{"formula": "tetragonal NiPdGe(100)", "sg": "P4/nmm, #129", "case": "5.4 Å thin film", "xc": "r2SCAN", "remark": "doubtful: it includes the strain energy of another functional's geometry", "E_surf [J m-2]": 1.66}